We ran LDA on BaSr2Ti3O9 in P-3m1 and found that its computed minimum direct band gap is 1.990 eV.
When La3Si2N3O4 in Immm (+1.5% (001) biaxial strain) is calculated with revTPSS, the electron band mass is 0.48 m0.